Calculated properties

Calculations on CsNa₂SbSe₄ (I4̄2m, No. 121) (uniaxial [100] strain of -0.8%) with PBEsol+D3(BJ) yield a hole effective mass (harmonic mean over directions) of 1.692 m₀.
Calculations on NaSrHgBi (F4̄3m, No. 216) (-1.5% (001) biaxial strain) with DFT (PBEsol) (remark: doubtful: the gap is so narrow that the bands may be inverted) yield a hole effective mass (harmonic mean over directions) of 0.151 m₀.
With DFT (r2SCAN), we obtain for Sc₃InGa₂Al₄P₁₀ (C2, No. 5) a hole effective mass (harmonic mean over directions) of 0.959 m₀.
With DFT-LDA, we obtain for Cu2ZnCdGa2S6 (P1) (+2.4% biaxial strain in the (001) plane, other dimensions held) a hole effective mass (harmonic mean over directions) of 0.308 m₀.
With r²SCAN+D3(BJ)-ATM, we obtain for C₈H₁₂O₄ (P1̄, No. 2) (at 4 gigapascals) a hole effective mass (harmonic mean over directions) of 2.046 m₀.
With DFT (r2SCAN), we obtain for BeMn₃Te₄ (P4̄m2, No. 115) (uniaxial [110] strain of +1.5%) a hole effective mass (harmonic mean over directions) of 0.769 m₀, a largest single-site spin moment (m_max) of 4.365 Bohr magnetons, an elastic strain energy of 0.569 meV atom⁻¹ and a stress along the uniaxial loading direction (positive for tension) of 0.437 GPa.
Calculations on Ga₂SeS (P2/m, No. 10) with DFT (PBEsol) yield a hole effective mass (harmonic mean over directions) of 0.564 m₀, a VRH shear modulus G of 25.10 GPa, a Hill Young's modulus E_H of 59.78 GPa, a Poisson's ratio (Hill) of 0.191 and a polycrystalline longitudinal sound velocity of 3.660 km s⁻¹.
With DFT-LDA, we obtain for cubic perovskite KMnCl₃ (at 2 gigapascals) a hole effective mass (harmonic mean over directions) of 0.948 m₀ and a largest single-site spin moment (m_max) of 4.124 Bohr magnetons. In the lab, KMnCl3 (β, Pnma) at ambient pressure shows an ordered moment of 3.78 μB (for Mn, spiral magnetic structure).
Calculations on UCd₂O₅ (C2/c, No. 15) (+3% (001) biaxial strain, out-of-plane dimension fixed) with DFT (PBEsol) yield a hole effective mass (harmonic mean over directions) of 2.231 m₀, an elastic strain energy of 20.80 meV atom⁻¹ and an average of the two in-plane principal stresses (tension taken as positive) of 7.224 GPa.
Calculations on BaSrZr2As4O16 (C2/m) (+1.2% shear strain between [010] and [001]) with DFT (PBEsol) (remark: doubtful: the differences between the cells may be largely numerical noise or rounding) yield a hole effective mass (harmonic mean over directions) of 3.926 m₀.
Calculations on PbMgSe2 (Cm) with GAM yield a hole effective mass (harmonic mean over directions) of 0.630 m₀.
Calculations on GeSi₇ (Cm, No. 8) (+1.6% (010) biaxial strain) with DFT-LDA yield a hole effective mass (harmonic mean over directions) of 0.194 m₀.
Calculations on InAlCl₆ (C2, No. 5) with r²SCAN+D3(BJ) yield a hole effective mass (harmonic mean over directions) of 2.119 m₀ and a median optical transition energy of 10.10 eV.
With DFT (PBEsol), we obtain for LuSeO₃F (P1̄, No. 2) (-1% (001) biaxial strain) a hole effective mass (harmonic mean over directions) of 1.940 m₀.
With MVS, we obtain for cubic perovskite KNbO₃ (remark: doubtful) a hole effective mass (harmonic mean over directions) of 1.453 m₀.
Calculations on 4H-SiC (shear strain of +3% between the [11̄00] and [112̄0] directions) with GFN1-xTB (tight binding) yield a hole effective mass (harmonic mean over directions) of 1.033 m₀, an elastic strain energy of 4.341 meV atom⁻¹ and a shear stress τ of 4.104 GPa. As measured, unstrained SiC (4H, P63mc) has a hole mass of 1 m_e (density-of-states).
Calculations on Mg2ZnBN3 (P63/mmc) (-0.75% biaxial strain in the (0001) plane) with DFT-LDA yield a hole effective mass (harmonic mean over directions) of 0.478 m₀.
Calculations on NaBaOH (P4/nmm, No. 129) with DFT (PBEsol) (remark: doubtful) yield a hole effective mass (harmonic mean over directions) of 1.367 m₀.
With MVS, we obtain for orthorhombic CdP₂ (+2% (100) biaxial strain) a hole effective mass (harmonic mean over directions) of 0.566 m₀.
With DFT-LDA, we obtain for NbSeSH (R3m) a hole effective mass (harmonic mean over directions) of 0.855 m₀.
With rVV10, we obtain for C₂H₃As (Cmc2₁, No. 36) a hole effective mass (harmonic mean over directions) of 1.601 m₀.
With r²SCAN+rVV10, we obtain for SrGe₂I₆ (C2/m, No. 12) (-2% (001) biaxial strain) (remark: doubtful) a hole effective mass (harmonic mean over directions) of 0.961 m₀.
With DFT (r2SCAN), we obtain for Ga₄Al₃P₆As (R3m, No. 160) (-0.5% (101̄0) biaxial strain) a hole effective mass (harmonic mean over directions) of 0.356 m₀, an elastic strain energy of 0.644 meV atom⁻¹ and an average of the two in-plane principal stresses (tension taken as positive) of -0.934 GPa.
With vdW-DF-cx, we obtain for C₃H₉In (P4₂/n, No. 86) (at 4.5 gigapascals) a hole effective mass (harmonic mean over directions) of 1.233 m₀.